First-principles data

cubic intermetallic RuAl (space group Pm-3m), substitutional Sc on the Al sublattice at an anti-phase boundary on (112), R = 1/2[11-1], after in-plane sliding away from the ideal structure by PBEsol on r2SCAN geometries (remark: not checked against measurements) -> segregation energy at the site closest to the fault plane (negative = bound) -0.235 eV
low-density a-InGaZnO4 model with ρ = 5.24 g·cm⁻³, O atom (bonded to 2 In and 1 Ga; to 2 In and 2 Ga without the defect; 3.84 Å from the defect) at interstitial H (charge -1; as H on metal; nearest metals Zn at 1.6 Å, Zn at 1.7 Å, Ga at 3.0 Å, In at 3.1 Å and Zn at 3.1 Å) by r2SCAN (remark: such values missed their lab check; a learned potential made the glass; usually not the lowest form at this charge; includes a lasting rearrangement of the glass) -> ¹⁷O quadrupolar coupling constant C_Q -2.65 MHz, quadrupole asymmetry parameter η 0.63
alpha-quartz SiO2 (space group P3221), interstitial Pt, charge 0, atom: O with 2 Si at 1.67 to 1.68 Å and 1 Pt at 2.07 Å, 2.1 Å from the defect by PBEsol ΔSCF on r2SCAN geometries (remark: such values missed their lab check) -> O 1s BE shift vs. pristine crystal 1.14 eV
Ti + La system (two neutral atoms in free space), ΔE = E_pair − ΣE_atom, lowest electronic state identified by scalar-relativistic MP2 (remark: not checked against measurements; far from CCSD(T), as second order isn't enough) -> two-body interaction energy at 1.5 Å separation 17.28 eV, two-body interaction energy at 1.6 Å separation 9.707 eV
silicon in place of an titanium atom in amorphous TiSi, mean value over the sites sampled by r2SCAN (remark: not checked against measurements; a learned potential made the glass; some hops differ from the host atom's; sites were chosen for an easy hop of the host's atom) -> E_bind to an adjacent Ti vacancy (> 0 for attraction) -0.24 eV, ΔQ relative to Ti self-diffusion (ΔEm − Eb, vacancy mechanism, Eb > 0 for attraction) -0.26 eV
bare Co(0001), Mo atom (bonded to 5 Cl, and to 4 Co of the surface) of intact adsorbed MoCl5, coverage 1.19 per nm² by r2SCAN ΔSCF on r2SCAN+rVV10 geometries (remark: not checked against measurements; at best metastable, as a reacted form is lower; about the mean of a spin-split line; less sure for a transition metal in a compound) -> initial-state part of the Mo 3d5/2 shift (relative to Mo bonded to 6 C in gaseous hexacarbonylmolybdenum, after adding the adsorbate-free surface's work function) 2.03 eV
gas-phase dissociative ionization e⁻ + AlH2Et → AlH2 + C2H5⁺ + 2 e⁻ by r2SCAN-D4//ωB97X-D3(BJ) (remark: not checked against measurements) -> thermodynamic energy threshold E_thr at 0 K 11.22 eV
HfAl (space group Cmcm), interstitial Al by r2SCAN + defect scattering theory (remark: not checked against measurements; another form has nearly the same energy) -> Tr(Δρ0)/(3c) (c → 0) 24.4 μΩ cm per at.%, residual resistivity increase per at.% of defects along [100], dilute limit 11.8 μΩ cm per at.%, Δρ0,b/c in the dilute limit 32.8 μΩ cm per at.%, specific residual resistivity along the c axis (dilute limit) 28.6 μΩ cm per at.%
CH2CCCCH2 adsorbed on CsCl-type RuSi(110) with Ru/Si termination by detailed balance with unit sticking on RPBE//rev-vdW-DF2 (remark: the same calculation in rev-vdW-DF2 missed its lab check on binding energies) -> log10 of the thermal desorption rate constant k_des in s⁻¹ at 200 °C 10.3, log10 of the thermal desorption rate constant k_des in s⁻¹ at 300 °C 11.8, log10 of the thermal desorption rate constant k_des in s⁻¹ at 400 °C 12.9
glassy Si4O5N2, reaction Si-O + H2O → Si-OH + H-O of one molecule with one Si-O bond, one representative site, d(Si–O) = 1.62 Å, ∠Si–O–Si = 128°, attacked Si bound to 4 O, leaving O to 2 Si by r2SCAN on r2SCAN+rVV10 geometries (remark: barely checked against measurements; a learned potential made the glass; probably about 0.2 eV too low, to judge by coupled cluster on molecules; the highest of 2 saddles) -> ETS (vs. free gas + empty glass) 1.83 eV, E_act with respect to the molecule's most favorable state next to the bond 2.10 eV
interstitially dissolved oxygen at the asymmetric 22° boundary between (10 -9 -1 7) and (5 -11 6 7) facing planes in hcp ruthenium, ML-potential energy ranking 129 of 136 (1 = lowest energy), solute loading 0.84 atoms per nm² by RPBE (remark: not checked against measurements; the solute changed the boundary's structure) -> ΔE_seg (reference: solute at its most stable site in bulk Ru, negative = favourable) -0.33 eV
zincblende GaAs, Mo-on-Ga substitution (MoGa), charge state +1, 2 unpaired electrons, free-carrier scattering neglected, defect concentration 1 × 10²⁰ cm⁻³ by HSE06 (partly with r2SCAN force constants) + T-matrix and Boltzmann transport (remark: the same calculation in r2SCAN missed its lab check on dopants that give free carriers; leaves out scattering by the defect's spin or reorientation; from a small supercell, whose images affect the defect strongly) -> mean phonon-defect scattering rate at 0.5 THz (mass perturbation only) 0.0015 ns⁻¹, mean phonon-defect scattering rate at 1 THz (mass perturbation only) 0.032 ns⁻¹, mean phonon-defect scattering rate at 1.5 THz (mass perturbation only) 0.28 ns⁻¹, mean phonon-defect scattering rate at 2 THz (mass perturbation only) 2.8 ns⁻¹, mean phonon-defect scattering rate at 3 THz (mass perturbation only) 4.3 ns⁻¹, mean phonon-defect scattering rate at 4 THz (mass perturbation only) 0.73 ns⁻¹
Mo(110)-(2×1)-O (θ = 1/2, 3-fold hollow sites), C atom (bonded to 2 O and C) of intact adsorbed acetic acid, surface coverage 0.89 nm⁻² by PBEsol ΔSCF on r2SCAN+rVV10 geometries (remark: not checked against measurements) -> C 1s binding energy shift with respect to C bound to 2 O and another C in gaseous AcOH (adsorbate-free surface's work function added) -2.42 eV
Si(100)-(2×1), with one H on each dimer atom, etch step (*Ge)2(*SiH)SiH + H(g) → (*Ge)2SiH2 + *SiH• (H• breaking the Si-Si dimer bond; Ge in place of two of the site's Si neighbours), 1.18 nm² cell by rev-vdW-DF2//r2SCAN+rVV10 (remark: not checked against measurements) -> reaction energy from the separated reactants to the product -1.36 eV
β-Si3N4, N vacancy neighboring a Mg-on-Si substitution (VN–MgSi), ground-state structure at each charge state q by HSE06 (remark: it may have changed its form; not checked against measurements) -> strain-induced shift in formation energy under +2% in-plane biaxial strain on (001), q = +1, EF = E_VBM -826 meV
Cs + Lu system (two neutral atoms in free space), ΔE = E_pair − ΣE_atom, lowest electronic state identified by scalar-relativistic CCSD(T) (remark: not checked against measurements) -> two-body interaction energy at 0.4 Å separation 8384.1 eV, two-body interaction energy at 0.7 Å separation 1276.2 eV, two-body interaction energy at 0.8 Å separation 756.7 eV, two-body interaction energy at 0.9 Å separation 471.9 eV, two-body interaction energy at 1 Å separation 306.3 eV, two-body interaction energy at 1.1 Å separation 203.4 eV
shorted SrMoO3(001)/KNbO3(001)/SrMoO3(001) MFM stack (tetragonal P4mm ferroelectric, MoO2 electrode termination), KO-terminated film of 17 cation planes, cubic perovskite SrMoO3 electrodes coherently strained to the film, sharp interfaces, monodomain by PBEsol with a finer k-mesh on r2SCAN+rVV10 geometries (remark: the same calculation in r2SCAN+rVV10 missed its lab check; sensitive to the k-mesh; carriers spilled into the film in r2SCAN+rVV10, so barriers and fields reflect a pinned band edge, not the interface; includes any change in the interface's bonding) -> change in electron Schottky barrier height on polarization reversal (P away from minus toward the electrode) 0.37 eV
amorphous mixed oxide of indium, gallium and zinc in the atomic proportions 2:1:3, In atom (bonded to 6 O at 2.09 to 2.36 Å), undefected host, quenched structure no. 1 by LAK on r2SCAN geometries (remark: such values missed their lab check, which had only other elements; a learned potential made the glass; the sign means little, as η is near 1) -> C_Q(¹¹⁵In) -176 MHz
hexagonal aluminum boride AlB2 (space group P6/mmm), (0001) surface orientation, in-plane transport direction orthogonal to [11-20], no grain boundaries, purely diffuse surface scattering by r2SCAN + a Boltzmann size-effect model (remark: not checked against measurements; its bulk resistivity comes from a calculation that missed its lab check) -> electrical resistivity as a 5 nm thin film at 295 K 17.2 μΩ cm, electrical resistivity as a 10 nm thin film at 295 K 11.1 μΩ cm, electrical resistivity as a 20 nm thin film at 295 K 7.70 μΩ cm
IrSn2 (space group Fm-3m), r2SCAN structure by PBEsol -> ρ₀λ product (constant mean free path approximation) 11.6 ×10⁻¹⁶ Ω m²
gas-phase dissociative ionization e⁻ + AlH2(OiPr) → AlH(OiPr) + H⁺ + 2 e⁻ by r2SCAN-D4//ωB97X-D3(BJ) (remark: not checked against measurements) -> thermodynamic energy threshold E_thr at 0 K 17.01 eV
gas-phase dissociative electron attachment e⁻ + In(CH2SiMe3)Cl2 → InCl2 + CH2SiMe3⁻ by r2SCAN-D4//ωB97X-D3(BJ) (remark: not checked against measurements) -> thermodynamic energy threshold E_thr at 0 K 1.81 eV
clean m-HfO2(001), B atom (in BCl2; bonded to 2 Cl, and to 2 O of the surface) of reacted BCl3 (split into BCl2 (on Hf and O) and Cl (on Hf)), surface coverage 0.95 nm⁻² by r2SCAN on r2SCAN+rVV10 geometries (remark: the surface is metastable, as it has a lower form; other products may be lower) -> Bader atomic charge q(B) in the electronic ground state 2.23 e, Bader atomic charge q(B) in the core-hole final state, hole charge counted 1.50 e, Bader electrons gained by the adsorbate upon core-hole creation (overestimates the charge transfer) 0.83
[TiOF(OH)3]²⁻(aq) + HF(aq) ⇌ [TiOF2(OH)2]²⁻(aq) + H2O by r2SCAN-D4/SMD//B3LYP-D4 with 12 explicit outer waters (remark: not checked against measurements, and ωB97M-V/SMD's mean absolute error on binding constants is 1.8 log units) -> log10 equilibrium constant (25 °C) 7.5
S replacing Al at the coincidence heterointerface of RuAl(110) and the N-terminated (111) face of TiN, on the most strongly compressed Al site, 1.64 nm²/solute, 13:21 matched surface cells, rotated 11.3°, TiN strained by 1.7%/-1.2% by r2SCAN (remark: not checked against measurements; an idealized interface, with no sites tried inside the TiN) -> solute segregation energy, referenced to a substitutional site in bulk RuAl (negative values favour segregation) 0.02 eV
Hf on In's site with added H near the interface of amorphous HfO2 on amorphous In3GaZn2O8, 3.1 Å into the amorphous In3GaZn2O8 from interface 1 by r2SCAN (remark: one site in one model; not checked against measurements) -> H binding energy relative to interstitial H 6.3 Å into a-In3GaZn2O8, positive if bound, EF at the VBM of a-In3GaZn2O8 -0.27 eV, Eb (positive if bound) vs. interstitial H 6.3 Å into amorphous In3GaZn2O8, EF at mid-gap of amorphous In3GaZn2O8 -0.27 eV, E_bind (> 0 if bound) relative to interstitial H 6.3 Å into amorphous In3GaZn2O8, EF at CBM (a-In3GaZn2O8) -0.27 eV
bare W(110) surface, reaction Hf(MeCp)2Me(OMe) → C14H19HfO* + H* (by C-H scission; Hf(MeCp)2Me(OMe) = methoxo(methyl)bis(methylcyclopentadienyl)hafnium) at a full inhibitor layer of trimethoxy(propyl)silane (bound by Si(nPr)(OMe)3 → SiC5H13O2* + CH2O* + ½ H2; 2.0 per nm²), 1.48 nm² supercell, gas pressure 10 Pa by transition-state theory on optB88-vdW//r2SCAN+rVV10 (remark: not checked against measurements; a product has no bond to the surface, and might desorb; the reference layer relaxed to a lower form; with estimated vibrations) -> log10 of the back-reaction rate constant in s⁻¹ at 250 °C 4.5
the gas-phase dissociation CH3Br → CH2Br + H by ωB97M-V//ωB97X-D3(BJ) (remark: not checked against measurements) -> bond dissociation energy D_0 4.26 eV
gas-phase dissociation CoCp(NH3)⁺ → Co(NH3)⁺ + Cp by ωB97M-V//ωB97X-D3(BJ) (remark: not checked against measurements; an electronic state is unsure) -> E_diss at 0 K 3.54 eV
the gas-phase dissociative ionization e⁻ + AlMe2(vinyl) → AlMe(vinyl) + CH3⁺ + 2 e⁻ by B2GP-PLYP-D3(BJ)//ωB97X-D3(BJ) (remark: not checked against measurements) -> thermodynamic energy threshold E_thr at 0 K 13.25 eV
gas-phase pre-insertion complex of WOF4 and SiCl2 leading to WO(SiCl2F)F3, singlet spin state by PBE0-D3(BJ)//ωB97X-D3(BJ) (remark: not checked against measurements) -> ΔH(298 K) relative to separated reactants -35.2 kJ mol⁻¹
V2AlC (space group P63/mmc), Co migration by the vacancy mechanism, on Al's site, paired with a vacancy of Al by PBEsol on r2SCAN geometries (remark: the same calculation in r2SCAN missed its lab check; diffusion in real samples may be far faster) -> Q with thermal equilibrium vacancies (relative to bulk Al) 3.89 eV